compound & symmetry & functional & result \\
\hline
Br6 Ca1 Cs1 Tl1 & P312, trigonal & r²SCAN+rVV10 & E$_f$ -1.47 eV atom⁻¹ \\
I8 Mn2 Te1 & C2/m, monoclinic & r²SCAN+U+rVV10 & average Bader charge of Mn 1.16 e; average Bader charge of Te 0.83 e; average Bader charge of I -0.39 e \\